tetragonal BaMg3La2 [P4/mmm] by DFT-PBEsol (remark: without LO-TO splitting) → highest-frequency Γ mode without LO–TO splitting 202 cm^-1
monoclinic MgCdHg2Se4 [Pm] by DFT-HSE06 → lowest zone-center optical phonon frequency (negative if imaginary) 23.44 cm^-1
C11b Cr2Al [I4/mmm], +2% uniaxial strain along [100], other dimensions held by DFT-r2SCAN → DOS near EF (about ±0.2 eV) 0.796 states/eV per atom, ⟨vF⟩ 2.939 10⁵ m/s, strain energy per atom 5.545 meV atom⁻¹, uniaxial stress σ (positive in tension) 6.992 GPa
orthorhombic TaNb2VN4 [Pmm2] by PBEsol+DMFT → max. long-lived d moment (PM state) 0.058 μ_B, highest instantaneous on-site magnetic moment of the d electrons 1.675 μ_B, m*/m_band 1.132
TaRh2Cu [Fm-3m] by DFT (LDA) → mean atomic volume 13.7 Å^3/atom
Mo4SiGe [I422] by PET-MAD-S 1.6 (machine-learned potential) → mean atomic volume 14.8 Å^3/atom
orthorhombic GaO [Immm], under 2 GPa pressure by PET-OMAD-S (machine-learned potential) → average lattice thermal conductivity at 300 K 13.38 W/(m·K), average lattice thermal conductivity of the isotopically pure crystal at 300 K 13.47 W/(m·K)
trigonal Si2CGe [P3m1], +0.8% (0001) biaxial strain by DFT-PBEsol (remark: doubtful) → c-axis Drude plasma frequency 2.196 eV
AgCuGa [P-6m2] by DFT-PBEsol → bulk elastic modulus 119 GPa
monoclinic Sc6Bi2SbS3 [C2/m], +1.6% strain along [010], no Poisson relaxation by DFT-PBEsol → DOS near EF (about ±0.4 eV) 0.535 states/eV per atom, strain energy per atom 2.270 meV atom⁻¹, uniaxial stress σ (positive in tension) 2.106 GPa
tetragonal InAl4P3As2 [I-4m2] by DFT-HSE06 → electron band mass 0.38 m0
hexagonal HfCu2Al [P6_3/mmc] by DFT-HSE06 (remark: doubtful: it includes the strain energy of another functional's geometry) → ΔEf -0.32 eV per atom
trigonal KHf2N3 [P-3m1] by PET-OMAD-S (machine-learned potential) → mean atomic volume 13.6 Å^3/atom
B2 RhIn by DFT (LDA) (remark: without LO-TO splitting) → highest-frequency Γ mode without LO–TO splitting 184 cm^-1
NiAs-type MgTe [P63/mmc], +1% biaxial strain in the (0001) plane by AM05 → lowest zone-center optical phonon frequency (negative if imaginary) 92.65 cm^-1, mean high-frequency relative permittivity 9.053, long-wavelength index of refraction (isotropic average) 3.009, extraordinary minus ordinary refractive index 0.018
monoclinic CsKWO2F4 [Cm], -1.5% (001) biaxial strain by rev-vdW-DF2 → strain energy per atom 1.777 meV atom⁻¹, ⟨σ∥⟩ (tension positive) -0.901 GPa
monoclinic ZnIn2S2Se2 [C2] by PBEsol+U → electron band mass 0.15 m0
rhombohedral Sc2In2YN5 [R3m] by PET-OMAD-S+D3(BJ) (machine-learned potential) → ΔEf -1.24 eV per atom
tetragonal Li2TlAsO4 [I-42m] by MACE-MPA-0 (machine-learned potential) (remark: without LO-TO splitting) → highest-frequency Γ mode without LO–TO splitting 749 cm^-1
tetragonal PbCdSe2 [P4/nmm] by r2SCAN+rVV10 → mean atomic volume 26.0 Å^3/atom
orthorhombic CdZn3SeTeS2 [Amm2] by DFT-HSE06 → ΔEf -0.79 eV per atom
cubic NiAuTe [F-43m] by PBEsol+DMFT → max. long-lived d moment (PM state) 0.111 μ_B, highest instantaneous on-site magnetic moment of the d electrons 0.974 μ_B, m*/m_band 1.368
SrCa2PbTeSe3 [Pm] by DFT-r2SCAN → computed electronic band gap 2.57 eV
rhombohedral Cd6HgSe3Te4 [R3m] by DFT-r2SCAN → electron band mass 0.06 m0
hexagonal HfTi2 [P6/mmm] by vdW-DF3-opt2 → DOS near EF (about ±0.2 eV) 0.904 states/eV per atom, ⟨vF⟩ 2.677 10⁵ m/s
orthorhombic In5GaP4Sb2 [C222], [010] axis strained uniaxially by -0.5% by DFT (LDA) → strain energy per atom 0.097 meV atom⁻¹, uniaxial stress σ (positive in tension) -0.257 GPa
KAu2PSe4 [I222], at 3 GPa by SevenNet-l3i5 (machine-learned potential) (remark: doubtful: it relaxed to a cell whose proportions differ from the given one's by over 8%) → mean atomic volume 25.2 Å^3/atom
tetragonal Au5AgSi [P4/mmm] by TM → computed electronic band gap 0.00 eV
Ag2CdPbS2Se2 [Fmm2], +3.6% shear strain between [100] and [010] by DFT-HSE06 → strain energy per atom 0.823 meV atom⁻¹, shearing stress 0.269 GPa
orthorhombic LaV2CoIr [Cmcm] by BEEF-vdW → ΔEf -0.27 eV per atom
zinc blende BeSe [F-43m] by HSE06+D3(BJ) → computed lowest direct band-gap energy E_dir 5.528 eV [experiment: smallest direct gap = 5.5 eV (zincblende, direct gap at zone centre)]
monoclinic ordered Zr0.5Ti0.5Te2 [C2/m], [100] axis strained uniaxially by -1.2% by rVV10 → longest Zr–neighbour distance in the first coordination sphere 2.912 angstrom, average Poisson strain 0.247 %